First-principles data

compound; space group; system; method; remark; ¹⁴N HFC principal value A_ii (lowest in magnitude) [MHz]; principal component of A(¹⁴N) with the second-largest magnitude [MHz]; A(¹⁴N) principal value (largest in magnitude) [MHz]; core contribution to A_iso(¹⁴N) [MHz]
aluminium nitride (AlN); -; gallium–hydrogen complex (Ga_{Al}–Hᵢ), charge 0, spin 1/2, about Cs symmetry, nucleus: N with 4 Al at 1.88 to 1.93 Å and 1 H at 2.11 Å, 2.11 Å from the atom with the most spin; hybrid DFT (HSE06); this charge is never the stable one; 9.32; 9.33; 20.1; -3.18
gallium(III) nitride (GaN); -; cadmium–cadmium complex (Cd_{Ga}–Cd_{Ga}), charge -1, spin 1/2, about Cs symmetry, nucleus: N with 2 Ga at 1.89 Å and 2 Cd at 2.19 Å, with the most spin; hybrid DFT (HSE06); -; -6.89; -7.50; 80.1; -29.9
β-trisilicon tetranitride; -; mercury on the silicon site (Hg_{Si}), charge 0, spin 1, about Cs symmetry, nucleus: N with 2 Si at 1.65 to 1.67 Å and 1 Hg at 2.04 Å, 3.45 Å from the atom with the most spin, mean of 2 alike; hybrid DFT (HSE06); -; 0.03; -0.27; 6.48; -2.19
h-boron nitride; -; magnesium–magnesium complex (Mg_{B}–Mg_{B}), at the measured lattice, charge -1, spin 1/2, about C1 symmetry, nucleus: N with 2 B at 1.40 Å and 1 Mg at 1.94 Å, 2.73 Å from the atom with the most spin; hybrid DFT (HSE06); this charge is never the stable one; 10.7; 10.9; 19.5; -2.62
disilicon dinitride oxide (Si₂N₂O); Cmc2₁, orthorhombic; aluminum–fluorine complex (Al_{Si}–F_{O}), charge -1, spin 1/2, about C1 symmetry, nucleus: N with 3 Si at 1.71 to 1.78 Å, 1.78 Å from the atom with the most spin; hybrid DFT (HSE06); this charge is never the stable one; 46.9; 47.4; 60.9; -3.54
θ-Al2O3; C2/m; N on O's site next to a vacancy of Al, charge +1, spin 1/2, on the Al site with 4 O at a mean 1.77 Å and the O site with 3 Al at a mean 1.83 Å, about C1 symmetry, nucleus: N with 1 O at 1.20 Å, part of the defect and with the most spin; hybrid DFT (HSE06); -; -23.5; -29.5; 107; -45.5
A-lanthanum(III) oxide; -; fluorine–nitrogen complex (F_{O}–N_{O}), charge -1, spin 1/2, on the O site with 6 La at a mean 2.73 Å and the O site with 4 La at a mean 2.39 Å, about Cs symmetry, nucleus: N with 4 La at 2.30 to 2.40 Å, part of the defect, 4.63 Å from the atom with the most spin; hybrid DFT (HSE06); "this charge is never the stable one; the defect's images may have set the spin's place"; -1.05; -1.09; 4.14; -1.51